DFT results

Nb2N [P-31m], Cr on Nb's site; optB86b-vdW on r2SCAN geometries; Cr magnetic moment 1.52 Bohr magnetons